Simulation summary

formula, space group, theory, result
LiBe2AlSe4, No. 121, r2SCAN, ab-plane hole mass 0.75 m0; hole mass parallel to the c-axis 0.98 m0
Tb5As2O10Cl, No. 12, r2SCAN, hole effective mass at 16° from the a axis 3.1 m0; hole effective mass m_h* at 16° from the (001) normal 6.3 m0; effective mass of holes in the b direction 11 m0
Sr2CaPbS4, No. 10, r2SCAN+rVV10, effective mass of holes at an angle of 15° to [101] 0.50 m0; effective mass of holes in the b direction 0.69 m0; effective mass of holes at an angle of 15° to [10−1] 2.1 m0
Na4SnO3, No. 9, r2SCAN, effective mass of holes in the b direction 1.4 m0; effective mass of holes at an angle of 4° to [101] 2.1 m0; effective mass of holes at an angle of 5° to [10−1] 8.4 m0